Calculated properties

r²SCAN+rVV10 gives Tl4Sb2S5 (Cm) a computed direct gap E_g^dir of 1.47 eV and a computed band gap with SOC of 0.97 eV.
r²SCAN shifted to the HSE06 gap gives ZnAg₅F₈ (I4̄) a computed absorption edge offset above E_g of 0.21 eV, a direct absorption edge (α = 10 μm⁻¹) of 1.99 eV, an absorption coefficient at 589 nm from direct transitions of 39 per μm and a maximum theoretical PV efficiency for a 0.5-micrometer-thick absorber (direct absorption only) of 21.0 %.